Simulation summary

## Li2Hf3N4(0001) surface in No. 186
r2SCAN results
surface formation energy: 0.5 J/m^2

## SrNi2B2C in I4/mmm, (101) surface, no spin
r2SCAN results
surface formation energy: 1.4 J/m^2

## A15 Nb3Ir(100) surface
r2SCAN results
surface formation energy: 2.8 J/m^2

## YZrCu2(013) surface in No. 38
PBEsol results
surface formation energy: 1.4 J/m^2